Simulation summary

Mo2Nb3Ru(010) slab (#65), 20.2 Å slab
functional: DFT-r2SCAN
electronic density of states near the Fermi level (within about 0.2 eV): 0.649 states/eV per atom

AgHfZn, (100)-oriented film, slab thickness of about 8 Å, indexed in the ordered cell, Ag atoms nearest the surface replaced with Cu
functional: vdW-DF
electronic density of states near the Fermi level (within about 0.2 eV): 0.896 states/eV per atom

Ga3Mg(111) slab (#221), 4.8 Å slab
functional: WC
remark: doubtful: the k-mesh, or the interpolation on it, may be too coarse
electronic density of states near the Fermi level (within about 0.2 eV): 0.412 states/eV per atom

NiSnSb (Pmn21), (010) surface, 10.9 Å film
functional: DFT-HSE06
remark: doubtful
electronic density of states near the Fermi level (within about 0.2 eV): 0.431 states/eV per atom

CoP2W(11-20) slab (#194), 8.2 Å slab
functional: HSEsol
electronic density of states near the Fermi level (within about 0.2 eV): 0.411 states/eV per atom

Co2SnZr2 (#127)
functional: r²SCAN+rVV10
electronic density of states near the Fermi level (within about 0.2 eV): 0.734 states/eV per atom

IrMn2N(11-20) slab (#187), 6.6 Å slab
functional: DFT-HSE06
electronic density of states near the Fermi level (within about 0.2 eV): 0.329 states/eV per atom
spin polarization near E_F: 27.90 %
maximum spin magnetic moment on a single atom: 3.797 μB

HfZn3Zr2 (#123)
functional: vdW-DF-C09
electronic density of states near the Fermi level (within about 0.2 eV): 0.257 states/eV per atom

Ca3Zn4 (Immm)
functional: DFT-PBEsol
electronic density of states near the Fermi level (within about 0.2 eV): 0.746 states/eV per atom

NiP2Zr2(10-10) slab (#194), 13.0 Å slab
functional: DFT (LDA)
electronic density of states near the Fermi level (within about 0.2 eV): 0.354 states/eV per atom

AmCl3 (P63/m), (0001) surface, 4.1 Å film
functional: DFT-PBEsol
remark: doubtful
electronic density of states near the Fermi level (within about 0.2 eV): 1.236 states/eV per atom
spin polarization near E_F: 100 %

MoO2, (111) film, about 8 Å thick, with S for the outermost O
functional: DFT-PBEsol
electronic density of states near the Fermi level (within about 0.2 eV): 0.667 states/eV per atom
spin polarization near E_F: -7.65 %
maximum spin magnetic moment on a single atom: 1.213 μB

Co4Ni3Ru(110) slab (#25), 6.1 Å slab
functional: DFT-r2SCAN
electronic density of states near the Fermi level (within about 0.2 eV): 0.869 states/eV per atom
spin polarization near E_F: -67.73 %
maximum spin magnetic moment on a single atom: 2.092 μB

Sc2HfPd3Ge3 (Amm2), (110) surface, 5.5 Å film
functional: DFT-r2SCAN
electronic density of states near the Fermi level (within about 0.2 eV): 0.637 states/eV per atom

MgPd2Sr(11-20) slab (#166), 6.8 Å slab
functional: DFT (LDA)
electronic density of states near the Fermi level (within about 0.2 eV): 0.521 states/eV per atom

SnVW(101) slab (#139), 12.5 Å slab
functional: DFT-r2SCAN
electronic density of states near the Fermi level (within about 0.2 eV): 0.852 states/eV per atom

Ca4S3 (R-3m), (10-11) surface, 6.8 Å film
functional: DFT-r2SCAN
remark: doubtful
electronic density of states near the Fermi level (within about 0.2 eV): 0.364 states/eV per atom

SrPdAgSi2 (I-4m2), (100) surface, 8.7 Å film
functional: DFT (LDA)
electronic density of states near the Fermi level (within about 0.2 eV): 0.562 states/eV per atom

AlPd2Pt (#140)
functional: DFT (LDA)
electronic density of states near the Fermi level (within about 0.2 eV): 0.567 states/eV per atom

WCuAl (P3112)
functional: OFR2
electronic density of states near the Fermi level (within about 0.2 eV): 0.608 states/eV per atom

Ni3Si(100) slab (#139), 8.7 Å slab
functional: HSE03
electronic density of states near the Fermi level (within about 0.2 eV): 0.683 states/eV per atom

CoCu2Sc3(110) slab (#123), 8.9 Å slab
functional: DFT-HSE06
electronic density of states near the Fermi level (within about 0.2 eV): 0.547 states/eV per atom
spin polarization near E_F: 2.26 %
maximum spin magnetic moment on a single atom: 1.714 μB

N2YZr (#166)
functional: DFT-PBEsol
electronic density of states near the Fermi level (within about 0.2 eV): 0.233 states/eV per atom
average Fermi velocity: 8.376 10⁵ m/s
G_Hill: 158.1 GPa
Young's modulus E in the Hill approximation: 382.6 GPa
C11: 422.7 GPa
C12: 108.0 GPa

BaCo2Ga5 (Immm), (010) surface, 17.2 Å film
functional: N12
electronic density of states near the Fermi level (within about 0.2 eV): 0.524 states/eV per atom